DFT results

| Crystal | Space group | Case | Method | Result |
|---|---|---|---|---|
| monoclinic CoSb2 | P21/c | - | DFT (r2SCAN) | mean density of states in a window of roughly ±0.4 eV centred on E_F 0.230 states/eV per atom |
| wurtzite LiCl | - | applied [0001]–[112̄0] shear of +1.5% | DFT (LDA) | min. optical phonon freq. at Γ (imag. as negative) 78.02 cm-1 |
| Y₃Sc₂In₃N₈ | Cm | (010) biaxial strain, ε = +1% | DFT (r2SCAN) | distance from indium to the furthest atom in its first coordination sphere 2.438 Å; relative change in the (010) interplanar spacing -0.523 % |
| GeSi3C4 | Pmm2 | - | rev-vdW-DF2 | average volume per atom 11 Å³/atom |
| PdMoSe4 | P2/m | - | rev-vdW-DF2 | average volume per atom 21 Å³/atom |
| HfTi3Si8 | Imm2 | +3% shear strain between [001] and [010] | MACE-MPA-0 (machine-learned potential) | elastic strain energy 4.271 meV atom⁻¹; shearing stress 3.079 GPa |
| defect chalcopyrite ZnIn₂Se₄ | - | (001) biaxial strain, ε = +2% | DFT (PBEsol) | elastic strain energy 3.133 meV atom⁻¹; average in-plane stress (tensile positive) 0.917 GPa |
| LiMn₂O₂F₃ | Cmcm | - | PBE+U | largest atomic spin magnetic moment 3.850 μ_B |
| Ge₄S₅Se₂Te | Cm | lattice fixed to that of Sn₄S₅Se₂Te | DFT (PBE) | calculated band gap 0.0 eV |
| MgSn₂O₃ | - | two-dimensional structure, uniaxially strained by +4% along a shortest lattice vector, transverse dimensions unchanged | DFT (r2SCAN) | electron effective mass 0.84 m₀ |
| ordered ZnTe₀.₇₅Se₀.₂₅ | P4̄3m | - | r2SCAN+D3(BJ) | electron effective mass 0.23 m₀ |
| TaNbCN | Imm2 | - | DFT (LDA) | mean density of states in a window of roughly ±0.4 eV centred on E_F 0.476 states/eV per atom |
| TaMo3N2 | C2/m | - | DFT (PBEsol) | mean density of states in a window of roughly ±0.4 eV centred on E_F 0.511 states/eV per atom |
| Hg₂Be₂S₃Se | P3m1 | - | DFT (PBE) | directionally averaged hole effective mass (harmonic mean) 0.274 m₀; shear modulus (VRH average) 24.42 GPa; VRH-averaged elastic modulus E 64.56 GPa; elastic modulus C11 81.14 GPa; elastic modulus C12 40.42 GPa |
| SnP | I4mm | -1% biaxial strain in the (001) plane | PBEsol+D3(BJ) | mean density of states in a window of roughly ±0.2 eV centred on E_F 0.247 states/eV per atom; mean Fermi speed 13.51 10⁵ m/s |
| Sr2ZrSnO6 | Fm-3m | - | MACE-MPA-0 (machine-learned potential) | min. optical phonon freq. at Γ (imag. as negative) -165.6 cm-1 |